Calculated properties

Compound  Space group  Method  Result
PbLa2Br2  R-3m  r2SCAN+rVV10  energy above hull 19 meV/atom; cohesive energy 4.51 eV/atom; density 5.96 g/cm³; formation energy with spin-orbit coupling -1.620 eV/atom
CuNaCl₃  P-1  r2SCAN+U+rVV10  mean Bader basin volume (Na) 9.2 Å³; mean Bader basin volume (Cu) 11.3 Å³; mean Bader basin volume (Cl) 30.1 Å³
Nb₂TiSb  Ama2  r²SCAN  calculated band gap 0.00 eV
Mn₂EuO₃  P-3m1  r2SCAN+U  electrons per atom (filled shells, O 2p) 5.1; band centre from the Fermi level (filled shells, O 2p) -5.10 eV
KCeCdBr6  P-31c  HSE06  sizes of the largest moments within atomic spheres (Ce) 0.99 μB
Ga₃Pb₃Ge₂SbO₁₄  P321  r²SCAN  mean Bader basin volume (Pb) 21.7 Å³; mean Bader basin volume (Ga) 8.2 Å³; mean Bader basin volume (Ge) 8.1 Å³; mean Bader basin volume (Sb) 8.8 Å³; mean Bader basin volume (O) 14.5 Å³
Bi₃SnAg₄Sr₂  P-4m2  r2SCAN+rVV10  density 8.29 g/cm³
ScY₂LaSb₄  P2/m  HSE06  calculated band gap 0.00 eV